DFT results

formula; symmetry; case; functional; surface formation energy [J/m^2]
(010)-oriented Au₂Ca₃Sr₄ surface; C2/m; 8.3 Å film; DFT (PBEsol); 0.49